First-principles data

Q: What does r2SCAN+rVV10 give for the reaction Ge-Se + H2 → Ge-H + H-Se of one molecule with one Ge-Se bond in GeSe (amorphous) (at the saddle point for breaking a typical 2.52 Å bond between the Ge under attack (3 Se neighbors) and the leaving Se (2 Ge neighbors, bond angle 109°)) (remark: a learned potential made the glass; the attacked bond doesn't fully break)?
A: The Bader charge on the attacked Ge atom is 0.75 e, the atoms-in-molecules (AIM) net charge of the leaving selenium is -0.46 e, the Bader charge on the attacking H atom of the molecule is -0.30 e and the net Bader charge on the transferring H is 0.10 e.